First-principles data

A neutral selenium-on-tungsten antisite defect (site 1 of 3) in W2SSe3 [#187] (36-atom cell, chemical potentials of the pure elements) was studied in PET-OMAD-S (machine-learned potential) (remark: doubtful: it includes the strain energy of another functional's geometry), where its E_f equals 4.41 eV.

A neutral As-on-Ga antisite (site 2 of 3) in Ga3AlAs4 [P1] (under +1% of biaxial strain in the (001) plane ({311} on the underlying cubic axes), 32-atom cell, from the pure elements) was studied in PET-OMat-S (machine-learned potential), where its E_f equals 1.89 eV.

A neutral N vacancy in LiBa3N [P63/mmc] (30-atom cell, from the pure elements) was studied in r2SCAN meta-GGA (remark: doubtful: two programs disagree under PBEsol), where its E_f equals 2.37 eV.

Within WC, a neutral vacancy on the antimony sublattice (site 2 of 2) in Ga4PAsSb2 [#1] (32-atom cell, chemical potentials of the pure elements) (remark: doubtful: it includes the strain energy of another functional's geometry) is found to have an E_f of 1.83 eV.

A neutral Ti vacancy in Cu4TiP2As2 [P4/mmm] (36-atom cell, from the pure elements) was studied in optB88-vdW (remark: doubtful: it includes the strain energy of another functional's geometry), where its E_f equals 2.84 eV.

Within PBE+D3(BJ), a neutral hydrogen interstitial in HfSSe [#156] (27-atom cell, chemical potentials of the pure elements) is found to have an E_f of 0.80 eV.

A neutral lithium interstitial in Al2B4PN5 [#21] (24-atom cell, chemical potentials of the pure elements) was studied in SevenNet-0 (machine-learned potential), where its E_f equals 2.48 eV.

Within DFT (PBEsol), a neutral Cu-on-Se antisite in Cu3Se2 [Cm] (30-atom cell, Cu-rich) is found to have an E_f of 1.70 eV.

Within PET-OMat-S (machine-learned potential), a neutral vacancy on the tungsten sublattice in WMoS2Te2 [#156] (24-atom cell, chemical potentials of the pure elements) (remark: doubtful: it includes the strain energy of another functional's geometry) is found to have an E_f of 2.88 eV.

A neutral S-on-Mo antisite (site 1 of 2) in WMo2ReS8 [Pmm2] (24-atom cell, from the pure elements) was studied in PET-MAD-S 1.6 (machine-learned potential) (remark: doubtful: it includes the strain energy of another functional's geometry), where its E_f equals 5.51 eV.

Within DFT (PBEsol), a neutral nitrogen self-interstitial in ScGaAl2N4 [#6] (32-atom cell, chemical potentials of the pure elements) is found to have an E_f of 2.89 eV.

Within DFT (PBE), a neutral vacancy on the phosphorus sublattice (next to 3 Al and 1 In) in InAl2P3 [#156] (24-atom cell, chemical potentials of the pure elements) is found to have an E_f of 3.51 eV.

A neutral vacancy on the sulfur sublattice (site 2 of 2) in magnesium sulphide [#186] (sulfur-rich, 32 atoms/cell) was studied in DFT (PBEsol), where its E_f equals 4.23 eV.

Within DFT (PBE), a neutral Ga vacancy (site 2 of 3) in InGaP2 [P3m1] (36-atom cell, from the pure elements) (remark: doubtful) is found to have an E_f of 4.23 eV.

Within DFT (PBEsol), a neutral vacancy in fcc platinum (27-atom cell, chemical potentials of the pure elements) is found to have an E_f of 0.83 eV. Measurements on Pt (fcc, Fm-3m) find a vacancy formation energy of 1.3 eV.

A neutral vacancy on the silicon sublattice (next to 3 Mo, 5 Si and 2 W) in W2MoSi6 [#69] (27-atom cell, chemical potentials of the pure elements) was studied in MACE-MPA-0 (machine-learned potential), where its E_f equals 2.02 eV.